First-principles data

Compound	Space group	Case	Theory	Remark	Result	experimental value
CdTe	-	biaxially strained by +1.2% in the (001) plane	PBEsol	-	Poisson's ratio (Hill) 0.342; longitudinal sound velocity v_l (polycrystalline) 3.186 km/s; transverse wave speed c_T in a polycrystalline solid 1.562 km/s; θ_D from elastic constants 160.4 K	unstrained CdTe (F-43m): Poisson's ratio 0.4, Debye temperature 158 K; unstrained CdTe (zincblende, F-43m): longitudinal speed of sound 3.4 km/s (300 K), transverse speed of sound 1.7 km/s (300 K)
ordered NiGe0.5Si0.5	Pmm2	-	MACE-MPA-0 (machine-learned potential)	doubtful; without LO-TO splitting	highest Γ-point phonon frequency 323 cm-1	-